DFT results

Q: What does vdW-DF3-opt1 give for the cesium rubidium telluride Cs₃RbTe₂ in P4̄m2, No. 115 (ε_biax = +0.75% in the (001) plane) (remark: without LO-TO splitting)?
A: The highest zone-center phonon frequency is 84 cm⁻¹.